reaction AlCpCl2* → AlCl2* + (Cp)* on Al-terminated Al3Ta(110) by RPBE//rev-vdW-DF2 (remark: the saddle has no imaginary mode on a rigid slab) => ETS − EIS, with the adsorbed reactant as initial state 0.60 eV, transition-state level on the energy profile, with the gas-phase reactant as zero -0.54 eV
IrH(PF3)(ads) → IrH(ads) + PF3(ads) on mixed-terminated (Al/Ir) IrAl(110) by r2SCAN+rVV10//rev-vdW-DF2 (remark: the same calculation in rev-vdW-DF2 missed its lab check; only an estimate, as no saddle converged) => ETS − EIS, with the adsorbed reactant as initial state 1.00 eV
reaction MoO(Cp)* → Mo(Cp)* + O* on Mo(111) by optB88-vdW//rev-vdW-DF2 (remark: the same calculation in rev-vdW-DF2 missed its lab check) => ETS − EIS, with the adsorbed reactant as initial state 0.54 eV
scission of surface-bound CCO into surface-bound CO and a carbon adatom on Ru(10-11) by r2SCAN+rVV10//rev-vdW-DF2 (remark: the same calculation in rev-vdW-DF2 missed its lab check) => ETS − EIS, with the adsorbed reactant as initial state 0.44 eV
reaction tmm* → CH2C(CH)CH2* + H* on Al-terminated RuAl(100), tmm: trimethylenemethane by r2SCAN+rVV10//rev-vdW-DF2 (remark: the same calculation in rev-vdW-DF2 missed its lab check) => ETS − EIS, with the adsorbed reactant as initial state 1.58 eV
elementary step SiClI* + * → SiI* + Cl* on tetragonal MoSi2(112) with Si termination by r2SCAN+rVV10//rev-vdW-DF2 (remark: the same calculation in rev-vdW-DF2 missed its lab check) => ETS − EIS, with the adsorbed reactant as initial state 0.37 eV
reaction Si2Cl6* → 2 SiCl3* on Ni/Si-terminated NiSi(111) precovered with 2.6 Si per nm², 1.16 nm² surface supercell by rev-vdW-DF2 (remark: this method missed its lab check on clean surfaces' barriers; only an estimate, as no saddle converged) => ETS − EIS, with the adsorbed reactant as initial state 1.15 eV, transition-state level on the energy profile, with the gas-phase reactant as zero 0.62 eV
scission of CH3O* into HCHO* and H* on the (011) face of PtSi terminated by Si (axes b < a < c) by r2SCAN+rVV10//rev-vdW-DF2 (remark: the same calculation in rev-vdW-DF2 missed its lab check) => ETS − EIS, with the adsorbed reactant as initial state 1.42 eV
the reaction Ru(acac)(CO)2* → Ru(acac)(CO)* + CO* on Ru/Si-terminated CsCl-type RuSi(110), acac: acetylacetonate by r2SCAN+rVV10//rev-vdW-DF2 (remark: the same calculation in rev-vdW-DF2 missed its lab check) => ETS − EIS, with the adsorbed reactant as initial state 0.65 eV
the reaction Co(CH2CHCH2)* → Co* + CH2CHCH2* on Si-terminated CoSi2(111) precovered with 16.1 Si per nm², 1.12 nm² cell by r2SCAN+rVV10//rev-vdW-DF2 (remark: the same calculation in rev-vdW-DF2 missed its lab check on clean surfaces' barriers) => ETS − EIS, with the adsorbed reactant as initial state 0.97 eV, transition-state energy relative to the separately adsorbed products 0.73 eV, change in apparent activation energy relative to the clean surface, both measured from the gas phase 0.69 eV
surface reaction AlH(Me-amd)(ads) → AlH(ads) + Me-amd(ads) on Ir(111), Me-amd: N,N'-dimethylacetamidinate by optB88-vdW//rev-vdW-DF2 (remark: the same calculation in rev-vdW-DF2 missed its lab check; a bond is so stretched that an adsorbate may be little more than its pieces) => ETS − EIS, with the adsorbed reactant as initial state 0.72 eV
surface decomposition of AlClI2* to AlI2* + Cl* on the Al termination of θ-CuAl2(001) by rev-vdW-DF2 (remark: this method missed its lab check) => ETS − EIS, with the adsorbed reactant as initial state 0.33 eV, transition-state level on the energy profile, with the gas-phase reactant as zero -1.78 eV
elementary step Al(N(CH3)2)3I* → Al(N(CH3)2)2I* + N(CH3)2* over the Al-terminated (110) surface of Al3Ti by optB88-vdW//rev-vdW-DF2 (remark: the same calculation in rev-vdW-DF2 missed its lab check) => ETS − EIS, with the adsorbed reactant as initial state 0.47 eV
the reaction Mo(NH3)F2* → MoF2* + NH3* on Mo/N-terminated β-Mo2N(001) by optB88-vdW//rev-vdW-DF2 (remark: the same calculation in rev-vdW-DF2 missed its lab check) => ETS − EIS, with the adsorbed reactant as initial state 0.70 eV
decomposition of surface-bound CH3CH2CH2CH2 to surface-bound CH3CH2CH2CH and hydrogen adatom on Ni(111) by optB88-vdW//rev-vdW-DF2 (remark: the same calculation in rev-vdW-DF2 missed its lab check) => ETS − EIS, with the adsorbed reactant as initial state 0.46 eV
reaction CH2* → CH* + H* on Si-terminated ZrSi2(021) (axes c < a < b) by rev-vdW-DF2 (remark: this method missed its lab check) => ETS − EIS, with the adsorbed reactant as initial state 0.76 eV
the reaction cyclo[CH(SiCl3)CHCHCHCH]* → cyclo[CH(SiCl2)CHCHCHCH]* + Cl* on Co/Si-terminated CoSi(100) by optB88-vdW//rev-vdW-DF2 (remark: the same calculation in rev-vdW-DF2 missed its lab check; DFT didn't follow the whole path) => ETS − EIS, with the adsorbed reactant as initial state 0.76 eV, transition-state level on the energy profile, with the gas-phase reactant as zero -0.82 eV
the reaction CF2C(O)O* → CFC(O)O* + F* on Rh(211) by rev-vdW-DF2 (remark: this method missed its lab check) => ETS − EIS, with the adsorbed reactant as initial state 0.71 eV
CH2OH* dissociation to CHOH* + H* on Si-terminated RhSi(011), a MnP-type structure indexed with b < a < c by RPBE//rev-vdW-DF2 => ETS − EIS, with the adsorbed reactant as initial state 1.04 eV
cleavage of hydrogen from surface-bound CH2OH, with HCHO and H both staying adsorbed, on NbSi2(10-12) terminated by silicon by r2SCAN+rVV10//rev-vdW-DF2 (remark: the same calculation in rev-vdW-DF2 missed its lab check) => ETS − EIS, with the adsorbed reactant as initial state 0.89 eV
the reaction C2H4* → CH2CH* + H* on Si-terminated IrSi(011) (axes b < a < c) by optB88-vdW//rev-vdW-DF2 (remark: the same calculation in rev-vdW-DF2 missed its lab check) => ETS − EIS, with the adsorbed reactant as initial state 0.77 eV, transition-state level on the energy profile, with the gas-phase reactant as zero -0.31 eV
TiI* → Ti* + I* step on silicon-terminated C54-TiSi2(111) by RPBE//rev-vdW-DF2 (remark: the top lies below the separated reactants or products) => ETS − EIS, with the adsorbed reactant as initial state 0.84 eV
surface dissociation step AlHCl* + * → AlH* + Cl* on Al/Ni-terminated NiAl(110) by optB88-vdW//rev-vdW-DF2 (remark: the same calculation in rev-vdW-DF2 missed its lab check; the saddle has no imaginary mode on a rigid slab) => ETS − EIS, with the adsorbed reactant as initial state 0.60 eV
CH2NCH2(ads) → CH2N(ads) + CH2(ads) on mixed-terminated (N/Ti) TiN(100) by r2SCAN+rVV10//rev-vdW-DF2 (remark: the same calculation in rev-vdW-DF2 missed its lab check) => ETS − EIS, with the adsorbed reactant as initial state 1.89 eV
cleavage of hydrogen from surface-bound SiH2OH, with SiHOH and H both staying adsorbed, on Mo3Si(110) terminated by silicon by rev-vdW-DF2 (remark: this method missed its lab check) => ETS − EIS, with the adsorbed reactant as initial state 0.09 eV
reaction Rh(CH3C(O)CC(CH3)O)(acac)2* → Rh(acac)2* + CH3C(O)CC(CH3)O* on Al/Rh-terminated RhAl(110), acac: acetylacetonate by rev-vdW-DF2 (remark: this method missed its lab check; the surface itself rearranges; close to its periodic image, so may depend on the cell's size; the barrier may be too low, as DFT didn't follow the whole path; the barrier may be far too high, as the path may not begin at the reactant's lowest pose; the saddle is mainly another motion than the bond's breaking) => ETS − EIS, with the adsorbed reactant as initial state 1.11 eV
decomposition of surface-bound CH3C(O)NCH to surface-bound CH3C(O)NC and hydrogen adatom on Co(0001) by RPBE//rev-vdW-DF2 => ETS − EIS, with the adsorbed reactant as initial state 0.27 eV
reaction Me-amd* → CH3NC(CH3)NCH2* + H* on Al/Sc-terminated Al3Sc(111), Me-amd: N,N'-dimethylacetamidinate by rev-vdW-DF2 (remark: this method missed its lab check) => ETS − EIS, with the adsorbed reactant as initial state 1.02 eV
fragmentation of adsorbed Ta(CH3)2 into Ta(CH3) and CH3 adspecies on Si-terminated TaSi2(10-12) by r2SCAN+rVV10//rev-vdW-DF2 (remark: the same calculation in rev-vdW-DF2 missed its lab check) => ETS − EIS, with the adsorbed reactant as initial state 0.28 eV
decomposition of surface-bound SiH2F2 to surface-bound SiHF2 and hydrogen adatom on W(110) by r2SCAN+rVV10//rev-vdW-DF2 (remark: the same calculation in rev-vdW-DF2 missed its lab check; it probably has a faster way to split) => ETS − EIS, with the adsorbed reactant as initial state 0.04 eV, transition-state level on the energy profile, with the gas-phase reactant as zero -2.68 eV
H-loss step CHOH* → HCO* + H* on the ScSi(010) slab (Sc/Si-terminated, bulk cell edges c < a < b) by optB88-vdW//rev-vdW-DF2 (remark: the same calculation in rev-vdW-DF2 missed its lab check; the program warned about an electronic state) => ETS − EIS, with the adsorbed reactant as initial state 0.61 eV
decomposition of surface-bound SiHCH3 to surface-bound SiCH3 and hydrogen adatom on Cu(111) by optB88-vdW//rev-vdW-DF2 (remark: the same calculation in rev-vdW-DF2 missed its lab check) => ETS − EIS, with the adsorbed reactant as initial state 0.25 eV